Computed values

| formula | space group | system | method | remark | result |
|---|---|---|---|---|---|
| Mo2C | Pbcn | dissolved Sb, rich limits set by the pure elements or spontaneous vacancies, ignoring other compounds | PBEsol on r2SCAN geometries | not checked against measurements | activation energy for interstitial diffusion at equilibrium under Mo-rich conditions, referenced to the most stable site 4.31 eV; activation energy for interstitial diffusion at equilibrium under C-rich conditions, referenced to the most stable site 4.61 eV |
| HfC | Fm-3m | dissolved Ge, rich limits set by the pure elements or spontaneous vacancies, ignoring other compounds | optB86b-vdW on r2SCAN geometries | not checked against measurements | activation energy for interstitial diffusion at equilibrium under Hf-rich conditions, referenced to the most stable site 7.74 eV; activation energy for interstitial diffusion at equilibrium under C-rich conditions, referenced to the most stable site 6.33 eV |